hydroxyl-covered anatase TiO₂(001) with a terminal OH density of 4.7 × 10¹⁴ cm⁻², Zn atom (in C2H5Zn; bonded to C, and to 2 O of the surface) of the adsorbed product of the step O-H* + ZnEt2 → O-ZnEt* + C2H6, 0.78 nm⁻² coverage | r2SCAN+rVV10 (remark: the real surface's full reconstruction is left out; the product may have lower forms) | internuclear distance of the zinc-carbon bond: 1.93 Å | shortest adsorbate–surface Zn–O distance: 1.90 Å | longest Zn–O bond length to the surface: 2.12 Å | height h above the top non-H atom of the adsorbate-free slab: 1.1 Å
H-covered InP(001)-2×2, reaction Mg(C5H5)2(g) + H* → MgC5H5* + C5H6(g) (exchange with a surface group; the molecule's C atom bonds to the surface group's H atom, and the rest of the molecule stays on the surface) at a surface P atom, one hydrogen atom per dimer, 1.39 nm² surface cell | ωB97M-V//r2SCAN+rVV10 (remark: not checked against measurements) | surface reaction barrier from the adsorbed reactant, E_act: 1.10 eV | energy of the transition state above the separated reactants: 0.05 eV | energy barrier of the reverse surface reaction, from adsorbed products: 0.47 eV | overall kinetic barrier for reaction and desorption (largest cumulative climb between any state and a later one): 1.18 eV